{"compound": "CaFe2P2", "space_group": "I4/mmm", "system": "(100) facet, 7.6 Å film", "method": "r²SCAN", "remark": "doubtful", "electronic density of states near the Fermi level (within about 0.2 eV) [states/eV per atom]": 0.504, "electron spin polarization in an energy window around EF [%]": -38.26, "highest spin moment of any atom [μB]": 1.973}
{"compound": "delta-titanium dihydride", "method": "BLYP", "electronic density of states near the Fermi level (within about 0.2 eV) [states/eV per atom]": 0.589, "average Fermi velocity [10⁵ m/s]": 1.890}
{"compound": "TiNbGe2Si2", "space_group": "C2", "system": "(100) facet, 6.4 Å film", "method": "GGA-PBE", "remark": "doubtful: the k-mesh, or the interpolation on it, may be too coarse", "electronic density of states near the Fermi level (within about 0.2 eV) [states/eV per atom]": 0.562}
{"compound": "TiAl4", "space_group": "Immm", "system": "(001) surface, 21.1 Å film", "method": "WC", "electronic density of states near the Fermi level (within about 0.2 eV) [states/eV per atom]": 0.764}
{"compound": "ZrTiN2", "space_group": "P4/mmm", "system": "(110) facet, 8.9 Å film", "method": "GGA-PBE", "electronic density of states near the Fermi level (within about 0.2 eV) [states/eV per atom]": 0.505}
{"compound": "fcc elemental silver", "system": "(001) facet, 8.1 Å film", "method": "GGA-PBEsol", "electronic density of states near the Fermi level (within about 0.2 eV) [states/eV per atom]": 0.295}
{"compound": "TiMoPt2Ni2", "space_group": "Cm", "system": "(010) facet, 4.1 Å film", "method": "GGA-PBEsol", "electronic density of states near the Fermi level (within about 0.2 eV) [states/eV per atom]": 1.213}
{"compound": "MgPb", "space_group": "P4/mmm", "system": "(110) surface, 13.1 Å film", "method": "DFT-LDA", "electronic density of states near the Fermi level (within about 0.2 eV) [states/eV per atom]": 0.438}
{"compound": "orthorhombic platinum silicide", "system": "(010) facet, 7.2 Å film", "method": "GGA-PBE", "electronic density of states near the Fermi level (within about 0.2 eV) [states/eV per atom]": 0.398}
{"compound": "PtCuSn2", "space_group": "Pnnm", "method": "GGA-PBE", "electronic density of states near the Fermi level (within about 0.2 eV) [states/eV per atom]": 0.349}
{"compound": "PtPdSi", "space_group": "P-62m", "system": "(10-10) facet, 11.1 Å film", "method": "GGA-PBEsol", "electronic density of states near the Fermi level (within about 0.2 eV) [states/eV per atom]": 0.262}
{"compound": "InGaTe2", "space_group": "R-3m", "method": "r²SCAN", "electronic density of states near the Fermi level (within about 0.2 eV) [states/eV per atom]": 0.439, "average Fermi velocity [10⁵ m/s]": 8.378}
{"compound": "NbTi", "space_group": "Cmmm", "method": "GGA-PBEsol", "electronic density of states near the Fermi level (within about 0.2 eV) [states/eV per atom]": 1.653, "average Fermi velocity [10⁵ m/s]": 3.672}
{"compound": "MoGeSi", "space_group": "Pmn21", "system": "(100) surface, 10.1 Å film", "method": "GGA-PBE", "electronic density of states near the Fermi level (within about 0.2 eV) [states/eV per atom]": 0.248}
{"compound": "bcc Fe", "space_group": "Im-3m", "system": "(110) surface, 13.8 Å film", "method": "r²SCAN", "electronic density of states near the Fermi level (within about 0.2 eV) [states/eV per atom]": 0.891, "electron spin polarization in an energy window around EF [%]": -69.65, "highest spin moment of any atom [μB]": 2.946}
{"compound": "ZrNb2CN2", "space_group": "Immm", "system": "(010) facet, 4.5 Å film", "method": "r²SCAN", "electronic density of states near the Fermi level (within about 0.2 eV) [states/eV per atom]": 0.420}
{"compound": "NbW2Mo3", "space_group": "C2/m", "system": "(100) facet, 9.5 Å film", "method": "r²SCAN", "electronic density of states near the Fermi level (within about 0.2 eV) [states/eV per atom]": 0.715}
{"compound": "metallic lead", "system": "film, in (0001) orientation,, about 15 Å thick, with Ge for the outermost Pb", "method": "PW91", "electronic density of states near the Fermi level (within about 0.2 eV) [states/eV per atom]": 0.579}
{"compound": "Al2Ru", "space_group": "Fm-3m", "system": "(311) facet, 12.2 Å film", "method": "GGA-PBE", "electronic density of states near the Fermi level (within about 0.2 eV) [states/eV per atom]": 0.489}
{"compound": "Ru2Rh", "space_group": "Cmcm", "system": "(001) facet, 8.5 Å film", "method": "optB88-vdW", "electronic density of states near the Fermi level (within about 0.2 eV) [states/eV per atom]": 1.231}
{"compound": "BaPtSb", "space_group": "P-6m2", "method": "GGA-PBE", "electronic density of states near the Fermi level (within about 0.2 eV) [states/eV per atom]": 0.620, "average Fermi velocity [10⁵ m/s]": 4.911}
{"compound": "In2NAs", "space_group": "P3m1", "method": "PBE+D4", "electronic density of states near the Fermi level (within about 0.2 eV) [states/eV per atom]": 0.193}
{"compound": "monoclinic cobalt monogermanide", "space_group": "C2/m", "system": "(100) facet, 17.0 Å film", "method": "GGA-PBEsol", "electronic density of states near the Fermi level (within about 0.2 eV) [states/eV per atom]": 0.676}
{"compound": "HfTi4N5", "space_group": "Immm", "system": "(001) facet, 22.9 Å film", "method": "GGA-PBEsol", "electronic density of states near the Fermi level (within about 0.2 eV) [states/eV per atom]": 0.442}
{"compound": "Ti3CN2", "space_group": "I4/mmm", "system": "(001) facet, 19.1 Å film", "method": "r²SCAN", "electronic density of states near the Fermi level (within about 0.2 eV) [states/eV per atom]": 0.338}
{"compound": "PtPd3Ni2Si3", "space_group": "Amm2", "system": "(010) facet, 21.1 Å film", "method": "PW91", "electronic density of states near the Fermi level (within about 0.2 eV) [states/eV per atom]": 0.263}
{"compound": "ferrous selenide", "space_group": "P4/nmm", "method": "rev-vdW-DF2", "remark": "doubtful", "electronic density of states near the Fermi level (within about 0.2 eV) [states/eV per atom]": 0.754, "average Fermi velocity [10⁵ m/s]": 2.446}
{"compound": "NiAl", "space_group": "R-3m", "system": "(11-20) surface, 8.1 Å film", "method": "GGA-PBEsol", "electronic density of states near the Fermi level (within about 0.2 eV) [states/eV per atom]": 0.603}
{"compound": "FeCo4", "space_group": "I4/mmm", "method": "GGA-PBEsol", "electronic density of states near the Fermi level (within about 0.2 eV) [states/eV per atom]": 0.966, "electron spin polarization in an energy window around EF [%]": -58.95, "GH [GPa]": 100.2, "VRH Young's modulus [GPa]": 261.5, "elastic stiffness coefficient c11 [GPa]": 407.3, "elastic stiffness coefficient c12 [GPa]": 75.24}
{"compound": "calcium diantimonide", "system": "film, in (010) orientation,, about 9 Å thick", "method": "GGA-PBE", "remark": "doubtful", "electronic density of states near the Fermi level (within about 0.2 eV) [states/eV per atom]": 0.492}
{"compound": "3R-tantalum(IV) sulfide", "method": "SCAN", "electronic density of states near the Fermi level (within about 0.2 eV) [states/eV per atom]": 0.711, "average Fermi velocity [10⁵ m/s]": 2.832}
{"compound": "IrNiGeSi", "space_group": "Pmm2", "system": "(110) surface, 9.1 Å film", "method": "r2SCAN+rVV10", "electronic density of states near the Fermi level (within about 0.2 eV) [states/eV per atom]": 0.339}